## Sc2Ag2C (R-3m), (10-11) surface, 11.2 Å film
r²SCAN results
computed bandgap energy: 0.0 eV

## Mn3Ge (Pm-3n, No. 223)
DFT-LDA results
electronic density of states near the Fermi level (within about 0.4 eV): 1.528 states/eV per atom
spin polarization near the Fermi level: 19.79 %
largest on-site spin moment: 0.489 μB
experiment: Mn3Ge (D0_19, P63/mmc): ordered moment = 2.4 μB (for Mn, 77 K, composition Mn3.4Ge)